Compound; Space group; Case; Functional; Remark; Result; measured
Pt5CdP; P4/mmm; -; DFT-HSE06; -; lowest optical phonon frequency at Γ (imaginary shown as negative) 58.39 1/cm; -
MoPt; Pmma; under biaxial strain of -2.4% in the (010) plane, other dimensions fixed; DFT-HSE06; -; lowest optical phonon frequency at Γ (imaginary shown as negative) 106.6 1/cm; -
ZrNiGe; P4/nmm; -; DFT-PBEsol; -; "lowest optical phonon frequency at Γ (imaginary shown as negative) 112.2 1/cm; ρab (phonon-limited, 300 K) 28.92 μΩ cm; phonon resistivity ρph parallel to c at room temperature 55.75 μΩ cm; electron-phonon coupling strength λ 0.214; mean free path le of conduction electrons at room temperature 6.980 nm"; -
K2YO6Cl; Fm-3m; -; MACE-MPA-0 (machine-learned potential); -; lowest optical phonon frequency at Γ (imaginary shown as negative) -243.8 1/cm; -
Sr4ZnS5; I4/mmm; -; SevenNet-l3i5+D3(BJ) (machine-learned potential); -; lowest optical phonon frequency at Γ (imaginary shown as negative) -172.0 1/cm; -
MnAlGe; I4mm; -; BEEF-vdW; -; lowest optical phonon frequency at Γ (imaginary shown as negative) 215.7 1/cm; -
InAlS3; Cmc21; -; rVV10; -; lowest optical phonon frequency at Γ (imaginary shown as negative) 41.88 1/cm; -
W2Co3Cu; R-3m; -; DFT-r2SCAN; doubtful: the cells may be in different spin or electronic states, so their differences needn't come from the stated change; lowest optical phonon frequency at Γ (imaginary shown as negative) 112.3 1/cm; -
Cu3Au-type Mn3Ge; -; -2.4% uniaxial strain parallel to [001]; DFT-r2SCAN; -; lowest optical phonon frequency at Γ (imaginary shown as negative) 179.2 1/cm; -
D022 TaAl3; I4/mmm; -1% isotropic strain within the (100) plane; DFT-r2SCAN; -; lowest optical phonon frequency at Γ (imaginary shown as negative) 169.6 1/cm; -
SiS2; Pna21; +1.5% biaxial strain in the (001) plane, other dimensions held; PET-OMAD-S (machine-learned potential); -; lowest optical phonon frequency at Γ (imaginary shown as negative) 80.83 1/cm; -
Hf2TaC3; I4/mmm; -; DFT-HSE06; -; lowest optical phonon frequency at Γ (imaginary shown as negative) 143.2 1/cm; -
LuNaSSe; R-3m; -; DFT-PBEsol; -; "lowest optical phonon frequency at Γ (imaginary shown as negative) 58.59 1/cm; direction-averaged optical dielectric constant 6.127; polarization-averaged long-wavelength refractive index 2.475; refractive index difference ne − no -0.120"; -
Sc2ZnGa; P4/mmm; -; PET-OMAD-S (machine-learned potential); -; lowest optical phonon frequency at Γ (imaginary shown as negative) 60.13 1/cm; -
AlBN2; Pm; -; rev-vdW-DF2; -; "lowest optical phonon frequency at Γ (imaginary shown as negative) 273.5 1/cm; orientation-averaged phonon thermal conductivity at room temperature 65.58 W/m·K; mean phonon thermal conductivity κph at room temperature, excluding phonon-isotope scattering 66.30 W/m·K"; -
SbTaO4; Cmc21; -; DFT-r2SCAN; -; "lowest optical phonon frequency at Γ (imaginary shown as negative) 58.29 1/cm; direction-averaged optical dielectric constant 5.115; polarization-averaged long-wavelength refractive index 2.262"; SbTaO4 (stibiotantalite, Pna21): refractive index = 2.45 (at 589 nm, greatest principal value)
In4NAs3; R3m; -2.4% isotropic strain within the (0001) plane; DFT-PBEsol; -; lowest optical phonon frequency at Γ (imaginary shown as negative) 30.93 1/cm; -
MnGa; Cmcm; [100]–[010] shear strain: +3.6%; DFT-PBEsol; -; lowest optical phonon frequency at Γ (imaginary shown as negative) 70.41 1/cm; -
NbRu2Cu; P4/mmm; -; DFT-PBEsol; -; lowest optical phonon frequency at Γ (imaginary shown as negative) 158.6 1/cm; -
MgAl2Se4; I-42m; +3% biaxial strain in the (001) plane, other dimensions held; r²SCAN+D3(BJ); -; "lowest optical phonon frequency at Γ (imaginary shown as negative) 96.26 1/cm; direction-averaged optical dielectric constant 4.909; polarization-averaged long-wavelength refractive index 2.216; refractive index difference ne − no -0.089"; -
1T-HfSe2; -; 6 GPa; rev-vdW-DF2; -; lowest optical phonon frequency at Γ (imaginary shown as negative) 113.9 1/cm; -
chalcopyrite CuTlTe2; -; -1.5% isotropic strain within the (001) plane; DFT-PBEsol; -; lowest optical phonon frequency at Γ (imaginary shown as negative) 36.00 1/cm; -
Ag2GaBO4; I-4; +1.5% isotropic strain within the (001) plane; MACE-MPA-0+D3(BJ) (machine-learned potential); -; lowest optical phonon frequency at Γ (imaginary shown as negative) 65.19 1/cm; -
Ba2LaTaO6; R-3; -; DFT-PBEsol; -; lowest optical phonon frequency at Γ (imaginary shown as negative) 31.66 1/cm; -